DFT results

tetragonal FePa2Pt3Si4 [#115] was studied in r²SCAN, where its energy of formation equals -0.92 eV/atom.

Within r2SCAN+U, tetragonal CaMg30O32Ti [#123] is found to have a volume of 9.5 Å³/atom.